DFT results

compound  theory  remark  relative energy of substitutional F, referenced to the most stable F state there [eV]  energy difference between interstitial F and the most stable state of F there [eV]
F diffusion along the Σ11 (332)[1-10] symmetric tilt grain boundary in bcc Mo  RPBE  the same calculation in r2SCAN missed its lab check  0.71  0.00
F diffusion along the Σ11 (332)[1-10] symmetric tilt grain boundary in bcc W  DFT-r2SCAN  this method missed its lab check  0.77  0.00